Computed values

| Formula | System | Functional | Remark | Result |
|---|---|---|---|---|
| CCHCHCHC* dissociation to CCHCHCC* + H* on the NiAl(110) surface exposing both Al and Ni | - | RPBE//rev-vdW-DF2 | not checked against measurements | ΔE$_{rxn}$ (species adsorbed separately) 0.86 eV |
| amorphous Al$_2$O$_3$ with 7.2×10¹⁴ OH/cm² | MoCl5 adsorbed on a full inhibitor layer of 1,3-diisopropylimidazol-2-ylidene (bound by IiPr → IiPr*; 0.9 per nm²), A = 1.11 nm² per cell | transition-state theory on rev-vdW-DF2//r2SCAN+rVV10 | not checked against measurements; one patch of a glass that a learned potential made; the slab has a lower form; with estimated vibrations | E$_a$(molecular desorption, 400 °C) in the Arrhenius rate law 1.78 eV; log10 k$_{des}$ (k$_{des}$ in s⁻¹) for desorption of the intact molecule at 250 °C 2.3; log10 k$_{des}$ (k$_{des}$ in s⁻¹) for desorption of the intact molecule at 400 °C 6.1; log10 k$_{des}$ (k$_{des}$ in s⁻¹) for desorption of the intact molecule at 550 °C 8.5 |